Calculated properties

When NbVAl2 (space group P4/mmm) is calculated with MACE-MPA-0 (machine-learned potential), the ΔHf is -0.3 eV atom⁻¹. When As substituting for S in K2Na2SSe (space group P4mm) (1 in 4) is calculated with PBEsol (remark: doubtful: differences from other cells or methods may come from unequal k-meshes, smearings or other settings), the maximum site-projected spin moment is 0.532 μ_B. When neutral aluminum on the gold site (Al_Au) in Zr3Au2Al (space group I41/amd) (48-atom cell, from the pure elements) is calculated with PBEsol, the E_form is 0.0 eV. We ran r2SCAN on a neutral N interstitial in ScHf3Al8 (space group P3m1) (36-atom cell) and found that its average DOS within approximately ±0.4 eV of the Fermi level is 0.349 states/eV per atom. When the (001) surface of RuP3 (space group P-1) (3.6 Å film) is calculated with PBEsol, the workfunction is 5.1 eV. We ran SevenNet-0+D3(BJ) (machine-learned potential) on RbKZnSi (space group Amm2) and found that its ΔHf is 0.0 eV atom⁻¹. When La5Rh2Ge (space group Fmmm) is calculated with r2SCAN, the length of lattice vector a is 11.35 angstrom, the b lattice parameter is 11.37 angstrom and the lattice parameter c is 13.57 angstrom. When the VRuCoGa(110) surface (space group F-43m) (6.2 Å film) is calculated with WC (remark: doubtful: it includes the strain energy of another functional's geometry), the surface energy γ is 2.3 J/m². We ran PBEsol on Nb3Zn (space group Pm-3n) and found that its average DOS within approximately ±0.4 eV of the Fermi level is 1.249 states/eV per atom. We ran r2SCAN on a neutral vacant magnesium site (Va_Mg) (7-fold site) in CaMg2AsSb (space group P3m1) (45-atom cell) and found that its mean outward relaxation of the nearest neighbours around the defect is -0.030 angstrom and its maximum atomic displacement in the host lattice is 0.269 angstrom. When Mg5Au6Ga (space group Immm) is calculated with r2SCAN, the average DOS within approximately ±0.4 eV of the Fermi level is 0.264 states/eV per atom. When MgSc3Pt2 (space group Pmc21) is calculated with r2SCAN+SOC, the average DOS within approximately ±0.4 eV of the Fermi level is 0.751 states/eV per atom. When a sheet of InGaSeTe (space group P63mc) (2 layers) is calculated with r2SCAN+rVV10 (remark: doubtful), the ionisation energy is 5.9 eV. When a neutral Pb vacancy (site 2 of 3) in Pb5SnSe6 (space group P-3m1) (36-atom cell) is calculated with LDA (remark: doubtful: the moment doesn't fit the electron count, so bands are partly filled on this k-mesh), the computed maximum bandgap in the neighbourhood of the Fermi energy is 0.226 eV and the computed electronic gap between occupied and empty levels is 0.000 eV. We ran r2SCAN on neutral scandium on the lanthanum site (Sc_La) in LaScO3 (lanthanum scandate) (space group P-6m2) (45-atom cell) and found that its mean outward relaxation of the nearest neighbours around the defect is -0.209 angstrom and its maximum atomic displacement in the host lattice is 0.209 angstrom. When MgPb2SnSe4 (space group C2/m) is calculated with TM, the average electron effective mass is 0.22 mₑ.